First-principles data

An O atom (bonded to 3 In at 2.03 to 2.10 Å) in a-InZnO (In:Zn = 5:1) (non-defective cell, melt-quench realization 3) was studied in r²SCAN with semicore states (remark: such values missed their lab check; a learned potential made the glass), where its NQCC C_Q for ¹⁷O equals 4.56 MHz.
An O atom (bonded to 2 In and 1 Ga; to 3 In and 1 Ga without the defect; 2.89 Å from the defect) at interstitial H (charge +1; as a hydroxyl; nearest metals Ga at 2.4 Å, In at 2.5 Å, In at 2.8 Å, In at 2.9 Å and In at 3.0 Å) in amorphous 3:2:1 indium-gallium-zinc oxide was studied in LAK on r²SCAN geometries (remark: such values missed their lab check; a learned potential made the glass), where its NQCC C_Q for ¹⁷O equals 4.25 MHz.
An O atom (neighbours Zn at 1.97 Å (which has 4 O), Zn at 2.00 Å (4 O), Zn at 2.03 Å (4 O), Zn at 2.15 Å (4 O); 2.53 Å from the defect) at an O vacancy (charge +2; the missing O was bonded to 4 Zn; nearest metals Zn at 2.2 Å, Zn at 2.4 Å, Zn at 2.5 Å, Zn at 2.8 Å and Zn at 3.5 Å) in amorphous In-Zn oxide (In:Zn = 1:3) was studied in LAK on r²SCAN geometries (remark: such values missed their lab check; a learned potential made the glass), where its NQCC C_Q for ¹⁷O equals -1.96 MHz and its η_Q equals 0.67.
Within r2SCAN meta-GGA, an O atom (bonded to 3 Ga; 2.93 Å from the defect) at an O vacancy (charge 0; the missing O was bonded to 3 Ga; nearest metals Ga at 1.4 Å, Ga at 1.8 Å, Ga at 2.2 Å, Ga at 3.4 Å and Ga at 3.4 Å) in a-InGaO (In:Ga = 1:5) (remark: such values missed their lab check; a learned potential made the glass) is found to have a NQCC C_Q for ¹⁷O of 5.38 MHz and a η_Q of 0.51.
An O atom (bonded to 1 Ga and 3 Zn at 1.87 to 2.06 Å) (the lower in coupling of 2 such) in a-GaZnO (Ga:Zn = 1:2) (non-defective cell, melt-quench realization 6) was studied in LAK on r²SCAN geometries (remark: such values missed their lab check; a learned potential made the glass), where its NQCC C_Q for ¹⁷O equals -3.53 MHz.
Within LAK on r²SCAN geometries, an O atom (bonded to 4 In; 2.80 Å from the defect) at an O vacancy (charge 0; the missing O was bonded to 4 In; nearest metals In at 1.8 Å, In at 2.0 Å, In at 2.4 Å, In at 2.7 Å and In at 3.9 Å) in amorphous 10:1:1 indium-gallium-zinc oxide (remark: such values missed their lab check; a learned potential made the glass) is found to have a NQCC C_Q for ¹⁷O of -2.26 MHz.
An O atom (bonded to 3 Ga at 1.89 to 2.05 Å) in a-InGaO (In:Ga = 1:2) (non-defective cell, melt-quench realization 3) was studied in r²SCAN with semicore states (remark: such values missed their lab check; a learned potential made the glass), where its NQCC C_Q for ¹⁷O equals 6.00 MHz.
Within LAK on r²SCAN geometries, an O atom (bonded to 1 In and 3 Zn; 3.44 Å from the defect) at interstitial H (charge -1; as H on metal; nearest metals Zn at 1.7 Å, Zn at 1.7 Å, Ga at 2.9 Å, Zn at 3.1 Å and Ga at 3.4 Å) in amorphous 1:3:6 indium-gallium-zinc oxide (remark: such values missed their lab check; a learned potential made the glass; usually not the lowest form at this charge; the sign means little, as η is near 1) is found to have a NQCC C_Q for ¹⁷O of 1.53 MHz.
Within r2SCAN meta-GGA, an O atom (bonded to 1 In, 2 Ga and 1 Zn; 2.77 Å from the defect) at interstitial H (charge -1; as H on metal; nearest metals Zn at 1.6 Å, In at 2.0 Å, In at 2.7 Å, Ga at 3.1 Å and In at 3.4 Å) in amorphous 3:1:1 indium-gallium-zinc oxide (remark: such values missed their lab check; a learned potential made the glass; usually not the lowest form at this charge) is found to have a NQCC C_Q for ¹⁷O of 2.94 MHz and a η_Q of 0.89.
Within HSE06 on r²SCAN geometries, an O atom (of a hydroxyl; neighbours Zn at 1.98 Å (which has 4 O), Zn at 2.07 Å (4 O); H at 0.974 Å; 0.97 Å from the defect) at interstitial H (charge -1; as a hydroxyl; nearest metals Zn at 2.5 Å, Zn at 2.5 Å, Ga at 2.6 Å, Ga at 2.6 Å and Ga at 2.9 Å) in amorphous 1:2:1 indium-gallium-zinc oxide (remark: such values missed their lab check; a learned potential made the glass; metals trap two of the electrons, and in HSE06 such forms are almost never as stable as charge +1; includes a lasting rearrangement of the glass) is found to have a NQCC C_Q for ¹⁷O of -4.19 MHz and a η_Q of 0.59.
Within LAK on r²SCAN geometries, an O atom (bonded to 3 In and 1 Zn; to 2 In and 2 Zn without the defect; 3.10 Å from the defect) at interstitial H (charge -1; as H on metal; nearest metals Zn at 1.7 Å, In at 1.9 Å, Zn at 2.9 Å, Zn at 3.4 Å and Ga at 3.5 Å) in amorphous 2:1:3 indium-gallium-zinc oxide (remark: such values missed their lab check; a learned potential made the glass; usually not the lowest form at this charge; includes a lasting rearrangement of the glass) is found to have a NQCC C_Q for ¹⁷O of 1.94 MHz.
Within LAK on r²SCAN geometries, an O atom (bonded to 2 In and 2 Ga at 1.97 to 2.18 Å) in amorphous In-Ga oxide (In:Ga = 2:1) (defect-free, quenched sample 3) (remark: such values missed their lab check; a learned potential made the glass) is found to have a NQCC C_Q for ¹⁷O of -2.05 MHz.
Within r2SCAN meta-GGA, an O atom (bonded to 1 Ga and 2 Zn; to 1 Ga and 3 Zn without the defect; 2.96 Å from the defect) at an O vacancy holding two H (charge 0; as two H on metals; the missing O was bonded to 2 Ga and 2 Zn; nearest metals Zn at 1.9 Å, Ga at 2.0 Å, Ga at 2.1 Å, Zn at 2.4 Å and Zn at 3.4 Å) in amorphous 1:3:2 indium-gallium-zinc oxide (remark: such values missed their lab check; a learned potential made the glass) is found to have a NQCC C_Q for ¹⁷O of 3.85 MHz and a η_Q of 0.53.
Within HSE06 on r²SCAN geometries, an O atom (bonded to 3 In and 1 Ga; 3.09 Å from the defect) at an O vacancy (charge 0; the missing O was bonded to 2 In and 1 Ga; nearest metals In at 1.6 Å, Ga at 1.6 Å, In at 2.3 Å, In at 3.2 Å and Ga at 3.5 Å) in a-InGaO (In:Ga = 3:1) (remark: such values missed their lab check; a learned potential made the glass; the sign means little, as η is near 1) is found to have a NQCC C_Q for ¹⁷O of -1.51 MHz.
Within HSE06 on r²SCAN geometries, an O atom (bonded to 1 In, 1 Ga and 2 Zn; 3.07 Å from the defect) at an O vacancy with one H 2.2 Å away (charge -1; as H on metal; the missing O was bonded to 2 In and 1 Ga; the metals nearest to the vacant site are In at 1.4 Å, In at 1.9 Å, Ga at 2.9 Å, Zn at 3.0 Å and Ga at 3.1 Å) in underdense amorphous InGaZnO₄ of density 5.53 g/cm³ (remark: such values missed their lab check; a learned potential made the glass; it may ionize in a larger cell; metals trap two of the electrons, and in HSE06 such forms are almost never as stable as charge +1) is found to have a NQCC C_Q for ¹⁷O of -2.92 MHz.
An O atom (bonded to 3 Ga; 2.73 Å from the defect) at an O vacancy with one H 3.9 Å away (charge -1; as H on metal; the missing O was bonded to 2 Ga and 2 Zn; the metals nearest to the vacant site are Ga at 1.4 Å, Ga at 1.7 Å, Ga at 2.1 Å, Ga at 3.0 Å and Ga at 3.6 Å) in a-GaZnO (Ga:Zn = 5:1) was studied in r2SCAN meta-GGA (remark: such values missed their lab check; a learned potential made the glass; metals trap two of the electrons), where its NQCC C_Q for ¹⁷O equals 6.01 MHz and its η_Q equals 0.47.
Within LAK on r²SCAN geometries, an O atom (bonded to 3 In and 1 Zn; 3.82 Å from the defect) at an O vacancy (charge 0; the missing O was bonded to 1 In and 2 Ga; nearest metals Ga at 1.1 Å, Ga at 1.7 Å, In at 2.6 Å, In at 3.0 Å and Zn at 3.3 Å) in amorphous 2:1:1 indium-gallium-zinc oxide (remark: such values missed their lab check; a learned potential made the glass; the sign means little, as η is near 1) is found to have a NQCC C_Q for ¹⁷O of 2.24 MHz.
An O atom (bonded to 1 Ga and 2 Zn; 3.22 Å from the defect) at an O vacancy (charge +2; the missing O was bonded to 2 Ga and 1 Zn; nearest metals Zn at 1.5 Å, Ga at 2.1 Å, Ga at 2.9 Å, Zn at 3.1 Å and Ga at 3.3 Å) in a-GaZnO (Ga:Zn = 1:1) was studied in LAK on r²SCAN geometries (remark: such values missed their lab check; a learned potential made the glass; includes a lasting rearrangement of the glass), where its NQCC C_Q for ¹⁷O equals 4.39 MHz.
An O atom (bonded to 1 In, 1 Ga and 1 Zn at 1.82 to 2.05 Å) in amorphous In-Ga-Zn oxide (In:Ga:Zn = 2:3:1) (defect-free, quenched sample 4) was studied in LAK on r²SCAN geometries (remark: such values missed their lab check; a learned potential made the glass), where its NQCC C_Q for ¹⁷O equals -5.15 MHz.
Within r2SCAN meta-GGA, an O atom (bonded to 3 Ga; 3.03 Å from the defect) at an O vacancy (charge 0; the missing O was bonded to 3 Ga; nearest metals Ga at 1.5 Å, Ga at 1.6 Å, Ga at 2.4 Å, In at 3.4 Å and Ga at 3.4 Å) in a-InGaO (In:Ga = 1:1) (remark: such values missed their lab check; a learned potential made the glass) is found to have a NQCC C_Q for ¹⁷O of 5.23 MHz and a η_Q of 0.60.
An O atom (bonded to 2 In and 2 Zn; 3.04 Å from the defect) at interstitial H (charge +1; as a hydroxyl; nearest metals In at 2.6 Å, In at 2.6 Å, In at 2.7 Å, In at 2.7 Å and In at 2.8 Å) in amorphous 5:1:3 indium-gallium-zinc oxide was studied in HSE06 on r²SCAN geometries (remark: such values missed their lab check; a learned potential made the glass), where its NQCC C_Q for ¹⁷O equals 3.38 MHz.
An O atom (bonded to 2 In and 1 Zn at 1.96 to 2.14 Å) in a-InZnO (In:Zn = 1:5) (non-defective cell, melt-quench realization 3) was studied in LAK on r²SCAN geometries (remark: such values missed their lab check; a learned potential made the glass), where its NQCC C_Q for ¹⁷O equals 5.00 MHz.
Within LAK on r²SCAN geometries, an O atom (bonded to 3 Ga; 3.03 Å from the defect) at interstitial H (charge -1; as a hydroxyl; nearest metals Ga at 2.4 Å, Zn at 2.5 Å, Zn at 2.6 Å, Zn at 2.6 Å and Ga at 2.7 Å) in a-GaZnO (Ga:Zn = 2:1) (remark: such values missed their lab check; a learned potential made the glass; metals trap two of the electrons; includes a lasting rearrangement of the glass) is found to have a NQCC C_Q for ¹⁷O of 5.35 MHz.
An O atom (bonded to 4 In; to 3 In without the defect; 3.08 Å from the defect) at an O vacancy holding two H (charge +2; as one H on metal and a hydroxyl; the missing O was bonded to 3 In and 1 Zn; nearest metals In at 2.1 Å, In at 2.1 Å, In at 2.6 Å, Zn at 2.9 Å and In at 3.2 Å) in amorphous In-Zn oxide (In:Zn = 2:1) was studied in LAK on r²SCAN geometries (remark: such values missed their lab check; a learned potential made the glass), where its NQCC C_Q for ¹⁷O equals 2.18 MHz.
Within HSE06 on r²SCAN geometries, an O atom (bonded to 4 Zn; 2.88 Å from the defect) at interstitial H (charge -1; as H on metal; nearest metals Zn at 1.6 Å, Zn at 1.7 Å, Ga at 3.3 Å, Zn at 3.4 Å and Zn at 3.5 Å) in amorphous Ga-Zn oxide (Ga:Zn = 1:5) (remark: such values missed their lab check; a learned potential made the glass; usually not the lowest form at this charge; includes a lasting rearrangement of the glass) is found to have a NQCC C_Q for ¹⁷O of 2.39 MHz.
An O atom (bonded to 1 In and 2 Zn; 3.78 Å from the defect) at two interstitial H from a split H2 (charge 0; as one H on metal and a hydroxyl; the metals nearest to either H are Zn at 1.6 Å, Zn at 2.4 Å, Zn at 2.4 Å, Zn at 2.5 Å and In at 2.6 Å) in a-InZnO (In:Zn = 1:2) was studied in r2SCAN meta-GGA (remark: such values missed their lab check; a learned potential made the glass), where its NQCC C_Q for ¹⁷O equals 4.58 MHz and its η_Q equals 0.16.
Within LAK on r²SCAN geometries, an O atom (bonded to 2 In, 1 Ga and 1 Zn; 3.54 Å from the defect) at interstitial H (charge +1; as a hydroxyl; nearest metals Ga at 2.2 Å, Zn at 2.4 Å, Ga at 2.7 Å, In at 2.8 Å and In at 2.9 Å) in amorphous 1:4:1 indium-gallium-zinc oxide (remark: such values missed their lab check; a learned potential made the glass; the sign means little, as η is near 1) is found to have a NQCC C_Q for ¹⁷O of -2.41 MHz.
Within HSE06 on r²SCAN geometries, an O atom (bonded to 1 In and 2 Ga; 3.57 Å from the defect) at an O vacancy holding two H (charge +2; as one H on metal and a hydroxyl; the missing O was bonded to 1 In and 2 Zn; nearest metals Zn at 1.9 Å, Zn at 2.0 Å, In at 2.1 Å, In at 3.3 Å and Ga at 3.4 Å) in amorphous 3:1:2 indium-gallium-zinc oxide (remark: such values missed their lab check; a learned potential made the glass) is found to have a NQCC C_Q for ¹⁷O of 4.40 MHz.
An O atom (bonded to 4 Zn; 2.78 Å from the defect) at an O vacancy holding two H (charge 0; as two H on metals; the missing O was bonded to 1 In and 2 Zn; nearest metals Zn at 1.9 Å, In at 2.1 Å, Zn at 2.1 Å, Zn at 2.8 Å and Zn at 3.0 Å) in amorphous 5:1:6 indium-gallium-zinc oxide was studied in r2SCAN meta-GGA (remark: such values missed their lab check; a learned potential made the glass; includes a lasting rearrangement of the glass), where its NQCC C_Q for ¹⁷O equals -2.06 MHz and its η_Q equals 0.73.